formula & case & theory & computed largest eigenvalue gap in the neighborhood of the Fermi level [eV] & computed E_LUMO − E_HOMO [eV] \\
\hline
ScTeI & Bi dopant on a Te site in a sheet, 1 out of 12 & DFT-PBEsol & 0.284 & 0.000 \\